Calculated properties

Q: What does r2SCAN+rVV10 give for Mo-substitutional Mn in freestanding ML 2H-MoSe<sub>2</sub>?
A: The stable charge state at midgap Fermi level is 0.00 e.

Q: What does r2SCAN+rVV10 give for Os on W's site in free-standing monolayer 2H-WSe2?
A: The stable charge state at midgap Fermi level is 0.00 e.

Q: What does rev-vdW-DF2 give for Pd on Mo's site in free-standing monolayer 2H-MoS2?
A: The stable charge state at midgap Fermi level is 0.00 e.

Task: estimate the rev-vdW-DF2 result for substrate-free 1L 2H-MoTe<sub>2</sub> with one Bi adatom.
Answer: stable charge state at midgap Fermi level 0.00 e

Task: estimate the DFT-HSE06 result for O<sub>2</sub>-for-N substitution in a suspended h-BN monolayer.
Answer: stable charge state at midgap Fermi level -1 e, most positive stable charge state 1 e and lowest stable charge state -1 e

Task: estimate the rev-vdW-DF2 result for C interstitial inside the layer of free-standing monolayer 1T-HfS<sub>2</sub> (remark: a further charge may be stable).
Answer: stable charge state at midgap Fermi level 0.00 e

Task: estimate the r2SCAN+rVV10 result for B_Sn in free-standing monolayer 1T-SnS<sub>2</sub> (remark: a further charge may be stable).
Answer: stable charge state at midgap Fermi level 1 e

Task: estimate the DFT-HSE06 result for a vacancy of S beside a vacancy of S in the same plane in free-standing monolayer WSSe (Janus 2H).
Answer: stable charge state at midgap Fermi level 0.00 e, most positive stable charge state 0.00 e and lowest stable charge state -1 e